Simulation summary

- AmOBr, Y_Am center in a sheet, Y doping level: 25%: GGA-PBEsol net spin magnetisation per cell 18 μ_B, highest spin moment of any atom 5.293 μ_B